orthorhombic Hf3ZrO8 [Amm2], +1.6% uniaxial deformation along [100], cell otherwise fixed by DFT (PBE) => calculated energy gap 4.29 eV
hexagonal TaW3C2 [P6_3/mmc] by DFT (r2SCAN) => calculated energy gap 0.00 eV